First-principles data

crystal  space group  case  functional  remark  result
Si dangling bond (backed by three C) with added S near the interface of nitrided SiO2 on the polar faces of 4H-SiC  -  0.7 Å into 4H-SiC from interface 1, Si face (0001) of 4H-SiC against nitrided SiO2  HISS  one site in one model; the site was built around H, so may be tight; a lower structure may be missing; the passivant also bonds to other atoms; not checked against measurements  dissociation energy for release of a free S atom, defect charge q = +1 in both initial and final states 2.24 eV; S binding energy Eb (vs. free atom, positive = bound, EF at the 4H-SiC VBM) 2.24 eV
NF3 on a Si(100)-(2×1) slab whose dimer atoms each carry one F  -  non-dissociative adsorption, θ = 0.85 nm⁻²  ωB97M-V//r2SCAN+rVV10  not checked against measurements; at best metastable, as a reacted form is lower in r2SCAN+rVV10  binding energy to the surface (negative if bound) -0.23 eV
scission of the Ge-F bond of Ge(OH)3-F by HF with H3O⁺ in water  -  explicit solvation by 3 extra waters, 1 molar etchant in preassociated form, associative channel  PBE0-D3(BJ)/SMD//B3LYP-D4  this method missed its lab check; the change with temperature is unreliable  log10(k_Eyring/s⁻¹) per bond at 80 °C with 1 mol/L pre-associated etchant 5.9
a-InGaZnO (In:Ga:Zn = 2:1:3)  -  In atom (bonded to 6 O at 2.10 to 2.30 Å), defect-free quenched configuration #5  r2SCAN with semicore states  such values missed their lab check, which had only other elements; a learned potential made the glass  C_Q (e²qQ/h) of ¹¹⁵In -187 MHz
a-InGaZnO (In:Ga:Zn = 2:3:1)  -  Ga atom (bonded to 5 O; 2.34 Å from the defect) at interstitial H (charge -1; as a hydroxyl; nearest metals Ga at 2.3 Å, Ga at 2.3 Å, Ga at 2.7 Å, In at 2.8 Å and In at 2.9 Å)  HSE06 on r2SCAN geometries  such values missed their lab check; a learned potential made the glass; metals trap two of the electrons, and in HSE06 such forms are almost never as stable as charge +1  C_Q (e²qQ/h) of ⁷¹Ga -17.6 MHz
HZO  Pc  complex of an oxygen vacancy defect and zirconium-site lanthanum, 1Hf+2Zr-coordinated O site (mean 2.11 Å), net spin polarization 0 μB in the -1 charge state and 1 μB in the -2 charge state  HISS + one-dimensional multiphonon theory with HSE06 coupling  one charge is never the lowest (negative U); such values missed their lab check badly, and real capture can be far faster  electron capture cross section by direct multiphonon emission at room temperature for the defect in charge state -1 1.4e-17 cm²
m-hafnia  -  complex of hafnium-site tungsten and hafnium-site tin, charge -1, spin 1/2, about C1 symmetry, nucleus: W with 7 O at 2.03 to 2.18 Å, part of the defect and with the most spin  HSE  transition-metal guests' couplings missed their lab check; this charge is never the stable one; may be spin-contaminated; much of the isotropic part may be the PAW potential's error; the PAW potential made test molecules' isotropic parts too large; the orbital term is left out, and may be large; the isotropic part lacks core polarization; in a test radical the isotropic part was over 25% off the all-electron value  ¹⁸³W Fermi contact coupling a_iso -341 MHz
gaseous Rh(NH2)4F2  -  -  r2SCAN-D4//ωB97X-D3(BJ)  spin-contaminated  energy of the quartet relative to the doublet 23.2 kJ/mol
substitutional fluorine impurity (F_O) in an amorphous oxide of In and Ga in the atomic ratio 2:1  -  O site, originally CN = 4 with r(Ga–O) = 1.87, 1.89 Å and r(In–O) = 2.41, 2.47 Å  DD-PBE0  a learned potential made the glass; not checked against measurements; one site in one model; includes a lasting rearrangement of the glass  Fermi level, counted upwards from the conduction band minimum, at which the ion takes two electrons and parts into a neutral O vacancy and a distant ion (charge +1) 0.64 eV
slab of Pca2_1 Hf0.5Zr0.5O2(001) in contact on both sides with the Si face of short-circuited CoSi2(001) electrodes  -  8 cation planes thick, ordered alloy, fluorite-type CoSi2 strained to fit the film, abrupt single-domain model, polarization counted from cubic fluorite, with 1/2 O removed and 1/2 F added for each outermost cation at its top interface, polarized toward the top interface  LDA on r2SCAN+rVV10 geometries  not checked against measurements; the electrode is strained by up to 5.1%  Φn(top interface) − Φn(stoichiometric top interface) 0.31 eV
β-Ga2O3 (010) surface without adsorbates  -  intact adsorbed SiMe2(NMe2)2, surface concentration Γ = 0.73 nm⁻²  r2SCAN on r2SCAN+rVV10 geometries  the surface is metastable, as it has a lower form; at best metastable, as a reacted form is lower  change in the vacuum energy level from the adsorbate-free to the adsorbate-covered surface -1.77 eV
α-quartz germania  -  complex of the hydrogen interstitial and an oxygen vacancy defect, charge +1, C1 symmetry, local vibrational mode: the highest of 4, mainly a stretch of O-H  r²SCAN  rough, as the stretch pulls hard on its neighbours  deuterium isotopic shift Δν in the harmonic approximation (D substituted for the defect H) -867.9 cm^-1; harmonic isotopic frequency ratio ω_H/ωD (D substituted for the H atom of the defect) 1.371; harmonic isotopic shift on replacing ¹⁶O with ¹⁸O at a site 1.00 Å from the defect's H -11.2 cm^-1
h-boron nitride  -  complex of a boron vacancy defect and boron-site carbon, at the measured lattice, charge -2, C1 symmetry, local vibrational mode: the only one, mainly a stretch of N-C  r²SCAN  -  ¹²C→¹³C isotope shift of the harmonic frequency for the defect's C atom -27.1 cm^-1; isotopic shift in harmonic frequency on replacing ¹⁴N with ¹⁵N at a site 1.28 Å from the defect's C -19.3 cm^-1
sapphire (aluminum oxide)  -  aluminum-site molybdenum, net magnetization 2 μB (q = -1), 1 μB (q = -2)  r²SCAN  this method missed its lab check  trap level Et − Ev (2−/−) 7.06 eV; trap depth Ec − Et (2−/−) 0.09 eV
rutile-structured TiO2 with 2 aluminum substituted for titanium and 1 missing oxygen atom per 8 formula units  -  lowest arrangement found, (110) film strained 50% of the way to the lattice of SnO2, space group P1, the ideal rutile cell's axes a ≤ b  GGA-PBEsol  not checked against measurements; the film keeps a shear from its dopants' order; its symmetry isn't settled  unit-cell edge length a 4.545 Å; length of lattice vector b 4.547 Å; c 3.080 Å
uncoated hexagonal La2O3 (0001)  -  ordered monolayer of the phosphonic acid C12H27O3P (R-PO(OH)2 → RPO3H* + H*, R = dodecyl, H* on a surface anion), surface density 4.99 molecules per nm², 2 in each cell  r2SCAN+rVV10 on rev-vdW-DF2 geometries  this kind of calculation missed its lab check; such changes were mostly too negative; protons moved, so the layer isn't quite the equation's product; includes a rearrangement of the surface  ΔWF upon coating (vacuum-level offset, band bending not included) -0.06 eV
aqueous-phase reaction between H2O and TiF3(OSi(OH)3) producing Si(OH)4 and TiF3(OH)  -  solutes in molecular (undissociated) form, 1 M in pure water, implicit solvation only  LC-ωPBE-D3(BJ)/SMD//B3LYP-D4  checked against only a few measurements  reaction free energy at 25 °C 1.3 kJ/mol
Ga-Zn-O in the amorphous phase (Ga:Zn at. ratio 1:1)  -  Ga atom (bonded to 4 O; 2.50 Å from the defect) at an O vacancy (charge +2; the missing O was bonded to 2 Ga and 1 Zn; nearest metals Zn at 2.1 Å, Ga at 2.1 Å, Ga at 2.5 Å, Ga at 3.1 Å and Ga at 3.7 Å)  HSE06 on r2SCAN geometries  such values missed their lab check; a learned potential made the glass; includes a lasting rearrangement of the glass  C_Q (e²qQ/h) of ⁷¹Ga 51.0 MHz
amorphous Ir45Ta55 with one Ir atom replaced by Li  -  unweighted average over sites  RPBE on r2SCAN geometries  the same calculation in r2SCAN missed its lab check; a learned potential made the glass; only 1 site gave a value; sites were chosen for an easy hop of the host's atom  vacancy-assisted diffusion activation energy measured from the Ir self-diffusion value (difference of migration barriers, less the binding to the vacancy) 0.15 eV
B-tantala  C2/c  tantalum-site cobalt, chemical potentials referenced to the elemental phases  r2SCAN with HSE06 band edges  not checked against measurements  defect formation energy E^f for a mid-gap Fermi level 8.16 eV; q minimizing the formation energy E_f(q) at EF = Eg/2 above the VBM -2 e
first intermediate in Si–O bond rupture by aqueous OH⁻ attack on a SiF3–OSi(OH)3 cluster representing SiO2  -  2 further explicit waters, etchant at 1 mol/L, associative path; at this point: adduct  B3LYP-D4/C-PCM  -  Si–O distance to the leaving group 1.651 Å
Al(CH3)Cl* → Al(CH3)* + Cl* step on the (001) face of Al/Cu-terminated η2-CuAl, indexed with b < c < a  -  -  r2SCAN+rVV10//rev-vdW-DF2  this method puts whole depositions too far uphill  surface reaction energy ΔE, each adsorbate in its own cell 0.24 eV
adsorbate-free Ru(0001)  -  gain peak (mostly the antisymmetric N-C stretch of CH3 bonded to N) in the infrared difference spectrum (after less before, reacting groups only, field normal to the surface, 20 cm-1 line width) of the step Ti(NMe2)4 → Ti(NMe2)3* + NMe2*, A_cell = 1.0 nm²  r2SCAN+rVV10  not checked against measurements; the product may have lower forms  ΔIIR gained per cell (equal-height single line) 1.4 km/mol
Si dangling bond (backed by two O and one Si) with Al in place of the Si near the interface of SiO2 on Si0.75Ge0.25(110) strained to Si  -  1.4 Å deep in a-SiO2, measured from interface 1  HSE  one site in one model; shallow levels aren't counted  charge state stable throughout the band gap of Si0.75Ge0.25 0.00 e
amorphous SiO2 with a surface OH density of 4.1 nm⁻²  -  band of the torsion of OH bonded to Si (one mode per cell) at the reacting site before the step O-H* + O-MoOCl3* → (O)2MoOCl2* + HCl (earlier: MoOCl4 binds at O-H and loses Cl as HCl), A_cell = 1.5 nm²  GGA-PBEsol  not checked against measurements; one small patch, and a learned potential made the glass; less sure, as it couples to atoms that were held  IR intensity per cell with the field normal to the surface 11 km/mol
amorphous In-Zn oxide (In:Zn = 1:2)  -  O atom (bonded to 2 In and 2 Zn; 3.42 Å from the defect) at an O vacancy with one H 2.5 Å away (charge -1; as H on metal; the missing O was bonded to 1 In and 3 Zn; the metals nearest to the vacant site are In at 1.6 Å, Zn at 1.8 Å, Zn at 1.8 Å, Zn at 2.1 Å and In at 3.4 Å)  HSE06 on r2SCAN geometries  such values missed their lab check; a learned potential made the glass; it may ionize in a larger cell; metals trap two of the electrons, and in HSE06 such forms are almost never as stable as charge +1  ¹⁷O NMR quadrupolar coupling parameter C_Q 1.98 MHz
Mn-doped 3C-SiC (F-43m) with 3.12% of the C sites substituted (1.5×10²¹ cm⁻³)  -  dopants neutral and periodically arranged, cell fixed at undoped r2SCAN, Wyckoff site symmetry m, no SOC  r²SCAN  not checked against measurements; another form is close in energy, and other methods may prefer it; the valence band edge is ill-defined  computed band-centre energy of the second-lowest majority-spin gap-state band, referenced to the VBM 0.96 eV; computed minimum energy of the second-lowest majority-spin defect band within the gap, measured from the valence-band edge 0.89 eV; computed upper edge of the second-lowest majority-spin in-gap impurity band relative to the VBM 1.04 eV; filled fraction of the second-lowest in-gap impurity band (majority spin) 100 %; share on Mn of the second-lowest majority-spin impurity band in the gap 73 %; contribution from atoms neighbouring the Mn impurity to the second-lowest-lying majority-spin defect band in the gap 4 %
anatase titania  -  titanium-site yttrium  r²SCAN  -  nearest-neighbor Y-O distance (charge state +2) 2.09 Å; Y displacement from the ideal lattice site, charge state +2 0.12 Å; nearest-neighbor Y-O distance (charge state +1) 2.13 Å; Y displacement from the ideal lattice site, charge state +1 0.13 Å
migration of Ge along a Σ3 [1-10](111) symmetric tilt grain boundary in fcc-Cu  -  -  RPBE  the same calculation in r2SCAN missed its lab check  Ea along [1-10], with any defect formation energy included 1.51 eV; Ea along [11-2], with any defect formation energy included 1.51 eV; activation energy in the easiest direction minus the bulk value 0.00 eV; ΔQ + E_seg for the direction of lowest activation energy, with ΔQ = Qgb − Q_bulk -0.01 eV
In-Ga-O in the amorphous phase (In:Ga at. ratio 1:5)  -  Ga atom (bonded to 4 O; 3.65 Å from the defect) at interstitial H (charge -1; as H on metal; nearest metals Ga at 1.6 Å, In at 2.3 Å, Ga at 3.0 Å, In at 3.1 Å and Ga at 3.2 Å)  LAK on r2SCAN geometries  such values missed their lab check; a learned potential made the glass; usually not the lowest form at this charge  C_Q (e²qQ/h) of ⁷¹Ga -18.1 MHz
zinc(II) oxide  -  oxygen-site carbon, defect charge +3, 1 unpaired spin, C shifted off its lattice site, akin to an interstitial-vacancy complex, no phonon scattering by electrons or holes, 1E20 defects/cc  HSE06 (partly with r2SCAN force constants) + T-matrix and Boltzmann transport  the same calculation in r2SCAN missed its lab check on dopants that give free carriers; leaves out scattering by the defect's spin or reorientation; rough, as an atom is too loosely held to be harmonic  ⟨τph-def⁻¹⟩ at 1.5 THz (mass difference only) 0.0025 ns⁻¹; ⟨τph-def⁻¹⟩ at 2 THz (mass difference only) 0.0075 ns⁻¹; ⟨τph-def⁻¹⟩ at 3 THz (mass difference only) 0.056 ns⁻¹; ⟨τph-def⁻¹⟩ at 4 THz (mass difference only) 0.062 ns⁻¹
gas-phase reaction Hf(MeCp)2(CH3)2 + cyclo[OSiH2OSiH2] → Hf(OSiH2OSiH2(cyclo[C(CH3)CHCHCHCH]))(MeCp)(CH3)2  -  second reactant: a molecular model of a siloxane ring of two Si; surface modeled: silica  ωB97X-D3(BJ)  -  d(Si–O) of the reacting bond in the second reactant 1.68 Å; Mayer bond order of the second reactant's reacting silicon–oxygen bond 1.06; Hirshfeld charge of the reacting Si atom in the second reactant 0.5 e